{"formula": "Nb3B4 (100)", "sg": "#71", "case": "t_film = 7.8 Å", "xc": "MS0", "remark": "doubtful: it includes the strain energy of another functional's geometry", "surface energy [J/m2]": 3.26}
{"formula": "PtCoZr4 (101)", "sg": "#124", "case": "t_film = 6.2 Å", "xc": "r²SCAN", "surface energy [J/m2]": 1.83}
{"formula": "Al2InNP2 (100)", "sg": "#44", "case": "t_film = 9.4 Å", "xc": "GGA-PBEsol", "surface energy [J/m2]": 0.98}
{"formula": "Mg3RhAg2", "sg": "P4/mmm", "case": "(101) surface, 9.1 Å film", "xc": "HSE", "remark": "doubtful: it includes the strain energy of another functional's geometry", "surface energy [J/m2]": 1.27}
{"formula": "CuSmO2 (11-20)", "sg": "#166", "case": "t_film = 3.6 Å", "xc": "MACE-MPA-0 (machine-learned potential)", "surface energy [J/m2]": 0.71}
{"formula": "Ni3PtCo (110)", "sg": "#107", "case": "t_film = 7.3 Å", "xc": "EAM (force field)", "surface energy [J/m2]": 2.18}
{"formula": "CaAl2Te4", "sg": "P4/nbm", "case": "(100) surface, 12.0 Å film", "xc": "PET-OMat-S (machine-learned potential)", "surface energy [J/m2]": 0.11}
{"formula": "Sc2PBi (11-20)", "sg": "#166", "case": "t_film = 5.7 Å", "xc": "r²SCAN", "surface energy [J/m2]": 1.27}
{"formula": "WV (100)", "sg": "#65", "case": "t_film = 13.8 Å", "xc": "GGA-PBEsol", "surface energy [J/m2]": 3.79}
{"formula": "SnAg2STe2 (100)", "sg": "#36", "case": "t_film = 6.6 Å", "xc": "rev-vdW-DF2", "remark": "doubtful: it includes the strain energy of another functional's geometry", "surface energy [J/m2]": 0.22}
{"formula": "InCaCsBr6 (11-20)", "sg": "#149", "case": "t_film = 3.6 Å", "xc": "HSE", "surface energy [J/m2]": 0.10}
{"formula": "Ba2CaB2S6", "sg": "C2/m", "case": "(100) surface, 14.9 Å film", "xc": "SevenNet-l3i5 (machine-learned potential)", "surface energy [J/m2]": 0.36}